We ran r²SCAN on a Sb$_{Sn}$ center (next to 6 Se) in Sn$_{2}$SSe$_{3}$ (space group No. 156) (on 1 of 8 sublattice sites) (remark: doubtful: it includes the strain energy of another functional's geometry) and found that its substitution energy is 0.88 eV.
When NbYO$_{4}$(001) surface (space group No. 4) (thickness t = 10.6 Å) is calculated with GGA-PBE, the calculated band gap is 2.61 eV. Experiment gives bulk NbYO4 (C2/c) an optical gap of 4.3 eV (luminescence excitation spectrum).